Simulation summary

[r²SCAN+U] ZnNi2IrO6 (R3): Zn atomic magnetic moment μ(Zn) = -0.03 μB, Ir atomic magnetic moment μ(Ir) = -0.98 μB
[r²SCAN+rVV10] Rb2U2VSe6 (#12): U atomic magnetic moment μ(U) = 2.13 μB, V atomic magnetic moment μ(V) = 2.36 μB
[r²SCAN+U+rVV10] Rb2NaVCl6 (#225): V atomic magnetic moment μ(V) = 1.74 μB
[r2SCAN] Ti2Co3Pt3 (#47): Ti atomic magnetic moment μ(Ti) = -0.52 μB
[r2SCAN] SrPtOsO6 (#149): Os atomic magnetic moment μ(Os) = 0.85 μB
[r2SCAN] Ba2Mg3Ga2 (C2/m): Ba atomic magnetic moment μ(Ba) = 0.04 μB
[r2SCAN] Gd3Al2 (#136): Al atomic magnetic moment μ(Al) = -0.05 μB
[r2SCAN] FePd12Cu3 (#123): Fe atomic magnetic moment μ(Fe) = 3.56 μB
[r²SCAN+U] AgMgPuCl6 (P-31c): Pu atomic magnetic moment μ(Pu) = 4.72 μB
[r²SCAN+U] NpTa3O10 (#70): Np atomic magnetic moment μ(Np) = 1.62 μB
[r2SCAN] NaEuRhH6 (#216): Eu atomic magnetic moment μ(Eu) = 6.72 μB
[r²SCAN+U] TlFeAlF6 (C2): Fe atomic magnetic moment μ(Fe) = 3.50 μB
[r2SCAN] HfCo6P4 (P-6m2): Hf atomic magnetic moment μ(Hf) = 0.09 μB
[r²SCAN+U+rVV10] Li2AgMnBr6 (#1): Ag atomic magnetic moment μ(Ag) = -0.22 μB, Mn atomic magnetic moment μ(Mn) = 4.35 μB
[r²SCAN+U+rVV10] NiSnF6·6H2O (#148): Ni atomic magnetic moment μ(Ni) = 1.75 μB
[r2SCAN] NpAm4O10 (I4/mmm): Np atomic magnetic moment μ(Np) = 2.32 μB
[r2SCAN] La3ZnAl (#63): Zn atomic magnetic moment μ(Zn) = -0.04 μB
[r2SCAN] HfMnAu4 (C2/m): Mn atomic magnetic moment μ(Mn) = 4.29 μB
[r²SCAN+rVV10] CrSeS (R3m): Cr atomic magnetic moment μ(Cr) = 2.48 μB, Se atomic magnetic moment μ(Se) = -0.24 μB, S atomic magnetic moment μ(S) = -0.18 μB
[r2SCAN] Sc12ZrAl3 (#123): Zr atomic magnetic moment μ(Zr) = 0.05 μB
[r2SCAN] Cu2NiSe4 (#2): Ni atomic magnetic moment μ(Ni) = 0.58 μB
[r2SCAN] YSc3Ga2 (#71): Y atomic magnetic moment μ(Y) = 0.16 μB
[r2SCAN] Ag2CuF5 (#55): Ag atomic magnetic moment μ(Ag) = 0.21 μB, Cu atomic magnetic moment μ(Cu) = 0.97 μB
[r2SCAN] ScRh2Sn (#225): Rh atomic magnetic moment μ(Rh) = 0.35 μB
[r²SCAN+rVV10] K4N2Br3 (#15): N atomic magnetic moment μ(N) = 0.15 μB
[r²SCAN+U] CePuCl6 (#174): Ce atomic magnetic moment μ(Ce) = 0.99 μB, Pu atomic magnetic moment μ(Pu) = 4.80 μB
[r2SCAN] Fe4NiGe2 (#166): Ni atomic magnetic moment μ(Ni) = 0.27 μB, Ge atomic magnetic moment μ(Ge) = -0.05 μB
[r2SCAN] Fe2RhPt4Cu (P4mm): Rh atomic magnetic moment μ(Rh) = 1.04 μB, Cu atomic magnetic moment μ(Cu) = 0.05 μB
[r2SCAN] Sc4TiPd5 (#123): Ti atomic magnetic moment μ(Ti) = 0.60 μB
[r²SCAN+rVV10] C20H28Cl2CoN8O12 (P-1): Co atomic magnetic moment μ(Co) = 2.57 μB
[r2SCAN] KGdP2O7·2H2O (#14): Gd atomic magnetic moment μ(Gd) = 6.87 μB
[r2SCAN] CaY2Al2 (#127): Ca atomic magnetic moment μ(Ca) = 0.13 μB, Y atomic magnetic moment μ(Y) = 0.15 μB